DFT results

Formula  Case  Theory  Remark  Polar displacement at the film center normalized to the bulk value (along the bulk polar direction) [%]  in-plane polar displacement of cations relative to anions at the film centre (magnitude) [Å]  Magnitude of the out-of-plane cation–anion polar displacement at the film center [Å]
unsupported (010) nanosheet comprising 2 cationic layers of orthorhombic Pca21-ZrO2  polar axis c, with 2 × (O replaced by 2 F) on each face per 27 Å² cell  r2SCAN+rVV10  not checked against measurements; it may have no barrier to the lower form; only metastable  98  0.282  0.000